With PBEsol, we obtain for Mn substituting for Al at the Σ5 (310)[001] symmetric tilt grain boundary in θ-CuAl2 (solute coverage 2.2 atoms/nm²) (remark: may include another fault beside the boundary) a m_Mn, magnetic moment of the Mn solute of 3.32 Bohr magnetons.